Calculated properties

Q: What does DFT (r2SCAN) give for a Si dangling bond back-bonded to three Si atoms near the SiO₂/Si(001) interface (0.7 Å into the Si from interface 2, total charge 0, reaction: Si-H → bare Si + H in a nearby bond) (remark: one path at one site in one model; the products have a lower arrangement; only H's modes are counted; the same calculation in HSE06 missed its lab check)?
A: The ΔZPE of the forward barrier for H is -0.057 eV, the ZPE correction to the forward barrier (D) is -0.041 eV, the zero-point correction to the reverse barrier with hydrogen is -0.079 eV, the zero-point contribution to the barrier of the back reaction with deuterium is -0.056 eV, the zero-point energy contribution to ΔE of reaction, with hydrogen is 0.021 eV and the change in reaction energy due to zero-point energy, deuterated is 0.015 eV.